Simulation summary

Crystal	Symmetry	Case	Functional	Remark	Result	lab value
Li8ZrO6	R-3	-	HSE06	-	calculated Eg 6.65 eV	-
K13Fe4O17	P-1	-	r²SCAN+U	-	largest atomic magnetic moment 2.33 μ_B	-
Lu2Co12P7	P-6	-	r2SCAN	-	ρ_calc 8.71 g/cc; formation energy ΔEcp relative to the most competing phases 1 meV/atom; cohesive energy (E_coh) 4.97 eV per atom; N(EF) 0.37 per eV per atom	-
Mn3O2(PO4)2	P-1	-	r2SCAN	-	ρ_calc 3.95 g/cc; formation energy ΔEcp relative to the most competing phases 64 meV/atom; cohesive energy (E_coh) 5.16 eV per atom	-
Li3LaBi2	P-3m1	-	r2SCAN	-	calculated Eg 0.43 eV	-
TiIrP	P-62m	-	r2SCAN	-	net magnetic moment μ 0.00 μB/atom	-
LiTl2ScCl6	Fm-3m	-	r²SCAN+rVV10	-	ρ_calc 4.58 g/cc; formation energy ΔEcp relative to the most competing phases -8 meV/atom; cohesive energy (E_coh) 3.80 eV per atom	LiTl2ScCl6 (phase not stated): density 4.43 g/cm³ (single crystal, undoped)
ScBe12	I4/mmm	-	PBE	-	volume per atom 9.0 Å3/atom	-
RaMgPt2	I4/mcm	-	r2SCAN	-	ρ_calc 10.73 g/cc; formation energy ΔEcp relative to the most competing phases 478 meV/atom; cohesive energy (E_coh) 3.99 eV per atom; N(EF) 0.07 per eV per atom	-
NaW2O6	P4/m	-	r²SCAN+U	-	heat of formation -2.21 eV per atom	-
LiAlSi4O10	P2	-	r2SCAN	-	ion-clamped dielectric constant (r²SCAN) 2.27	-
CsNiAuF6	I-4m2	-	r²SCAN+U	-	volume per atom 18.1 Å3/atom	-
wurtzite-derived zinc antimony nitride	-	-	PBE	-	heat of formation 0.18 eV per atom	-
RbSbTe2	C2/c	-	r²SCAN+rVV10	the crystal is unstable	exothermicity of the O2 uptake reaction 4.90 eV per molecule	-
MnCuAl2	P4/mmm	-	r2SCAN	-	heat of formation -0.28 eV per atom	-
rock-salt argentous fluoride	Fm-3m	-	PBEsol with ACBN0's U's	-	average ACBN0 Hubbard U on the p orbitals of the most electronegative anion 3.8 eV	-
BiHfO3Br	P4/nmm	-	an optimally tuned hybrid (PBE-based)	-	tuned fraction of short-range exact exchange 37.4 %; spread of the WF selected for tuning 2.38 Å²	-
FeRhO3	R3c	-	r²SCAN+U	-	net magnetic moment μ 0.00 μB/atom	-
Mn2NiBe	P4mm	-	r²SCAN+rVV10	-	heat of formation -0.18 eV per atom	-
ordered CsCaBr0.5Cl2.5	I4/mmm	-	r²SCAN+rVV10	-	net magnetic moment μ 0.00 μB/atom	-
triiron tetraoxide (Fe3O4)	Imma	element: Fe	r²SCAN+U	-	Fe EFG Vzz 17.86 10²¹ V/m²; iron quadrupole asymmetry parameter 0.21	-
elemental silicon (Si)	R-3	-	PBE	-	heat of formation 0.34 eV per atom	-
gallium orthovanadate (GaVO4)	I-4	-	HSE06	-	calculated Eg 4.99 eV	-
CsMn3ZnSb3	Pma2	-	r2SCAN	-	largest atomic magnetic moment 4.19 μ_B; saturation magnetization 0.00 T; E(lowest non-FM order) − E(FM) -273 meV per magnetic atom	-
ScOs2	P63/mmc	-	r2SCAN	-	volume per atom 16.5 Å3/atom	-
Ba2CoSbO6	R-3m	-	r2SCAN	-	heat of formation -2.22 eV per atom	-
K2COS2·2H2O	P1	-	G₀W₀@HSE06	-	lowest direct HSE06+G0W0 bandgap 5.96 eV; minimum direct gap minus fundamental gap (G0W0 on HSE06) 0.15 eV	-
NaPbSbTe3	Pmn21	-	r²SCAN+rVV10	-	heat of formation -0.51 eV per atom	-
GdBiThO2	I4mm	-	r2SCAN	-	net magnetic moment μ 0.00 μB/atom	-
KTlI2	R-3m	-	HSE06	-	calculated min. direct gap 3.82 eV; ρ_calc 4.55 g/cc; formation energy ΔEcp relative to the most competing phases 3 meV/atom	-
GeSbI2	P-3m1	-	HSE06	-	calculated Eg 1.32 eV	-
Rh2CoGa	Fm-3m	-	PBE	-	largest atomic magnetic moment 2.00 μ_B; saturation magnetization 0.65 T; absolute DOS spin polarization at EF 86 %; E(lowest non-FM order) − E(FM) 41 meV per magnetic atom	-